Computed values

tetragonal hafnium silicate (space group I4_1/amd, tetragonal) | HSE06 hybrid DFT | calculated least direct gap: 7.63 eV | calculated band gap with spin-orbit coupling: 7.24 eV; vs experiment: HfSiO4 (amorphous): band gap 6.0 eV
MnTi4O10 (space group I41/a) | r2SCAN meta-GGA | largest atomic moment: 2.46 μB | magnetisation: 0.00 T | lead of parallel spins over the best other order: -3 meV per magnetic atom
triclinic Bi4Hg3Sb2 (space group P-1, triclinic), (100) face | r2SCAN+rVV10 | surface energy: 0.50 J/m2
BeSiO3 (space group Cc) | r2SCAN meta-GGA | density: 2.68 g/cm³ | energy above competing phases: 92 meV/atom | cohesive energy: 6.32 eV/atom
Na4Ag2MnCl8 (space group P4/nmm) | HSE06 hybrid DFT | calculated least direct gap: 3.68 eV
tetragonal ordered Mg0.25Cd0.75Te (space group I-42m, tetragonal) | r2SCAN+rVV10 | shear modulus: 13 GPa | Young's modulus: 36 GPa
monazite-type LaAsO4 (space group P21/c), (110) surface | HSE06, as a correction to r2SCAN | electron affinity by HSE06: 2.11 eV
Fe5As4 (space group I4/m), transition: Curie | r2SCAN linear response, Monte Carlo | Curie temperature by linear response: 782 K
orthorhombic NiVB3 (space group Cmcm, orthorhombic), (010) face | r2SCAN meta-GGA | surface energy: 1.85 J/m2
orthorhombic InBaKP2 (space group Pbcm, orthorhombic) | r2SCAN+rVV10 | shear modulus: 13 GPa | Young's modulus: 34 GPa
pseudobrookite ferric titanate | r2SCAN+U | net moment: 0.00 μB/atom
tetragonal cobalt distannide (space group I4/mcm, tetragonal) | r2SCAN meta-GGA | net moment: 0.00 μB/atom
monoclinic Al2GaCoO6 (space group P2/c, monoclinic) | r2SCAN meta-GGA | bulk modulus: 253 GPa
orthorhombic CoFeMoTaSi2 (space group Pmn2_1, orthorhombic), (120) face | RPBE | adsorption energy of N by RPBE: -0.97 eV
SrBe3O4 (space group P6322) | r2SCAN meta-GGA | energy of formation: -2.99 eV/atom
La3YO6 (space group Ia-3) | HSE06 hybrid DFT | energy of formation: -3.56 eV/atom
rhombohedral Al2MgTeSeS2 (space group R3m, rhombohedral) | r2SCAN+rVV10 | energy of formation: -1.15 eV/atom
cubic Zn4Zr (space group Fm-3m, cubic), (311) face | r2SCAN meta-GGA | surface energy: 1.54 J/m2
hexagonal Sn3InPt4 (space group P6_3/mmc, hexagonal), H_{i} center | r2SCAN meta-GGA | binding energy of one added H atom: -0.76 eV | volume that one added H atom takes up: 5.0 Å³ | change of the cell's net moment with one H atom added: 0.00 μB
rhombohedral AlLu3O6 (space group R-3, rhombohedral) | r2SCAN meta-GGA | net moment: 0.00 μB/atom
rhombohedral Bi4Pb3Pd3 (space group R-3, rhombohedral), (21-31) face | r2SCAN+rVV10 (remark: perhaps lowered by a distortion) | surface energy: 0.65 J/m2
tetragonal PbSiC2 (space group I-42d, tetragonal) | HSE06 with spin-orbit coupling | calculated band gap: 2.22 eV
tetragonal Sn2MgSrO6 (space group P4_2/nmc, tetragonal) | HSE06 hybrid DFT | calculated band gap: 3.88 eV
hexagonal ZnLi2C6As (space group P-6m2, hexagonal) | r2SCAN meta-GGA | energy of formation: -0.15 eV/atom